DFT results

According to ωB97M-V//ωB97X-D3(BJ), the gas-phase dissociative ionization e⁻ + WOCl4(OMe2) → WOCl4 + Me2O⁺ + 2 e⁻ (remark: not checked against measurements) has a 0 K thermochemical threshold energy of 10.49 eV.

According to LAK on r2SCAN geometries, a Zn atom (neighbours O at 1.95, 2.01 and 2.03 Å; H at 1.61 Å; nearest metal Ga at 2.91 Å; 1.61 Å from the defect) at an O vacancy holding two H (charge 0; as two H on metals; the missing O was bonded to 2 In, 1 Ga and 1 Zn; nearest metals Ga at 2.2 Å, Zn at 2.2 Å, In at 2.2 Å, In at 2.3 Å and In at 3.6 Å) in a-In–Ga–Zn–O with cation ratio In:Ga:Zn = 10:1:1 (remark: such values missed their lab check; a learned potential made the glass) has a zinc-67 quadrupolar coupling C_Q of -16.9 MHz and an asymmetry parameter of the nuclear quadrupole interaction of 0.83.

According to transition-state theory on r2SCAN+rVV10 (no better than guessing on published processes), the initial uptake of tetrakis(dimethylamido)hafnium after the inhibitor isopropanol (100 Pa; a layer with a one-molecule gap in each cell wherever it stays) on pristine W(110) compared with an amorphous Si3N4 surface carrying 4.3 NH2 and 4.3 NH groups per nm² (precursor partial pressure 10 Pa) (remark: this method missed its lab check on sticking probabilities; first steps on ideal surfaces, not a film's selectivity; one patch of a glass that a learned potential made; the slab has a lower form; this approach missed its lab check on selectivity; uptake on Si3N4 is rough; uptake on W(110) is rough) has a log10 of the relative uptake rate on W(110) versus Si3N4 at 150 °C of -11.2, a log10 of the relative uptake rate on W(110) versus Si3N4 at 250 °C of -9.4 and a log10 of the relative uptake rate on W(110) versus Si3N4 at 350 °C of -8.0.

According to HISS + transition-state theory with r2SCAN prefactors, interstitial H in amorphous In-Ga-Zn-O with an In:Ga:Zn atomic ratio of 1:4:1 (174-atom supercell, sample 2) (remark: a learned potential made the glass; the activation energy is too high, to judge by measurements) has a log₁₀ D_eff (cm² s⁻¹) at 100 °C, accounting for trapping in charge state -1, with the Fermi level at the conduction-band minimum of -25.9, a log₁₀ D_eff (cm² s⁻¹) at 200 °C, accounting for trapping in charge state -1, with the Fermi level at the conduction-band minimum of -20.7, a log₁₀ D_eff (cm² s⁻¹) at 300 °C, accounting for trapping in charge state -1, with the Fermi level at the conduction-band minimum of -17.2 and a log₁₀ D_eff (cm² s⁻¹) at 400 °C, accounting for trapping in charge state -1, with the Fermi level at the conduction-band minimum of -14.8.